Calculated properties

| Compound | System | Theory | Wiberg bond order from W to oxo | Lowest Wiberg bond order from W to hydroxide | Highest Wiberg bond order from W to hydroxide |
|---|---|---|---|---|---|
| [WO(OH)₅]²⁻ dissolved in water | octahedral, one unpaired electron | ωB97M-V/SMD//B3LYP-D4 with no outer waters | 1.58 | 0.45 | 0.61 |